Calculated properties

With ωB97M-V//ωB97X-D3(BJ), we obtain for the dissociation of Si2Cl6⁻ into Si(SiCl3)Cl2⁻ and Cl in the gas phase (remark: not checked against measurements) a dissociation energy at 0 K of 2.63 eV.